Compound	System	Method	Remark	Mean energy of the minority-spin C p level in the conduction band (above the valence band edge) [eV]	Bottom of the minority-spin C p level in the conduction band (above the valence band edge) [eV]	Top of the minority-spin C p level in the conduction band (above the valence band edge) [eV]	Filling of the minority-spin C p level in the conduction band [%]	Share on C of the minority-spin C p level in the conduction band [%]
cubic BN (F-43m) with C on 6.25% of the B sites (5.3×10²¹ cm⁻³)	periodic array of neutral dopants, at the undoped r2SCAN lattice, site symmetry 3m, no spin-orbit coupling	LAK on r2SCAN geometries	not checked against measurements; the valence band edge is ill-defined	5.81	5.16	6.05	0.0	44